Simulation summary

Tl$_3$Sr$_2$BiO$_8$ [R3m]
functional: HSE06
calculated E$_g$^dir: 2.45 eV
bandgap calculated with spin–orbit coupling (SOC): 2.28 eV
calculated lowest direct bandgap including spin-orbit interaction: 2.37 eV